Calculated properties

r2SCAN+U run on MnCrO4 in Cmcm finished: phonon free energy Fph(50 K) = 73 meV atom⁻¹, phonon free energy Fph(100 K) = 71 meV atom⁻¹, phonon free energy Fph(200 K) = 62 meV atom⁻¹, phonon free energy Fph(298 K) = 46 meV atom⁻¹, phonon free energy Fph(600 K) = -40 meV atom⁻¹, phonon free energy Fph(1000 K) = -207 meV atom⁻¹
r²SCAN run on MnAl2SeS3 in P1 finished: theoretical Eg^dir = 2.89 eV
r2SCAN+rVV10 and r2SCAN run on Ba2Ca2BiAsO in I4mm finished: maximum longitudinal piezoelectric stress coefficient = 0.44 C/m2, effective d33 along the optimum direction = 7.6 pC/N, maximum shear piezoelectric charge constant = 8.1 pC/N, magnitude of dh = 1.2 pC/N, maximum longitudinal piezoelectric voltage coefficient g33* = 42.3 mV m/N, largest squared thickness coupling factor = 1.4 %
r²SCAN run on Nd2Pt2O7 in Fd-3m finished: highest LO frequency of the IR-active modes = 636 cm-1
r2SCAN+rVV10 run on NaH2AsO4·H2O in P21/m finished: root-mean-square displacement of arsenic atoms along a at 298 K = 0.114 Å, rms displacement of As along the b axis at 298 K = 0.103 Å, rms thermal displacement of As atoms parallel to c at 298 K = 0.100 Å, root-mean-square displacement of oxygen atoms along a at 298 K = 0.142 Å, rms displacement of O along the b axis at 298 K = 0.134 Å, rms thermal displacement of O atoms parallel to c at 298 K = 0.128 Å
r²SCAN run on Ti3InN in Pm-3m, N 1s core level, reference: TiN, in space group 225 finished: XPS binding energy referenced to EF = 397.26 eV, core-level shift = 0.09 eV, core-level binding energy shift due to initial-state effects = 0.05 eV, final-state screening contribution to the chemical shift = 0.04 eV
r2SCAN+U run on melilite-type Ba2MnSi2O7, calculated at 600 K finished: ω at 50% κph accumulation = 42 cm-1, ω at 90% κph accumulation = 222 cm-1
r²SCAN run on LiNb2O5 in Cmcm finished: square root of the per-axis mean-square displacement (MSD) of Li at 298 K = 0.139 Å, square root of the per-axis mean-square displacement (MSD) of Nb at 298 K = 0.064 Å, square root of the per-axis mean-square displacement (MSD) of O at 298 K = 0.089 Å